According to r2SCAN+rVV10, an O atom (bonded to H and O, and to Ti of the surface; donating an H bond to O) of intact adsorbed H2O2 on bare anatase TiO2(101) (coverage 0.86 per nm²) has an O–H bond length of 0.98 angstrom, an oxygen–oxygen bond length of 1.44 angstrom, a distance from adsorbate O to the bonded surface Ti atom of 2.25 angstrom, a H-to-acceptor separation in the H bond donated to oxygen of 2.17 angstrom and a height above the topmost non-hydrogen atom of the adsorbate-free surface of 1.2 angstrom.
At the r2SCAN+rVV10 level, a surface O atom (bonded to H and Si, and to Zn of the adsorbate; donating an H bond to O; level with the adsorbate-free surface's top heavy atom) beside the adsorbed product of the step O-ZnMe* + O3 → O-Zn(OOOMe)* (earlier: ZnMe2 binds at O-H and loses Me as CH4) on α-cristobalite SiO2(101) with 4.9 single silanols per nm² (coverage 0.61 per nm²) (remark: the product may have lower forms) shows an O–H bond length of 0.97 angstrom, an O–Si bond length of 1.66 angstrom, a r(O_surf–Zn_ads) of 2.18 angstrom and a H-to-acceptor separation in the H bond donated to oxygen of 2.29 angstrom.
At the r2SCAN+rVV10 level, an O atom (in C6H19N3OTa; bonded to H and Ta, and to Hf of the surface; donating an H bond to O) of the adsorbed product of the step O-Ta(NMe2)4* + H2O → O-Ta(NMe2)3(OH)* + HNMe2 (earlier: Ta(NMe2)5 binds at O-H and loses NMe2 as HNMe2) on monoclinic HfO$_2$(-111) hydroxylated to 2.3 bridged and 2.3 terminal OH groups/nm² (coverage 0.76 per nm²) (remark: the product may have lower forms) shows an O–H bond length of 1.02 angstrom, an O–Ta bond length of 1.98 angstrom, a distance from adsorbate O to the bonded surface Hf atom of 2.19 angstrom, a H-to-acceptor separation in the H bond donated to oxygen of 1.57 angstrom and a height above the topmost non-hydrogen atom of the adsorbate-free surface of 0.2 angstrom.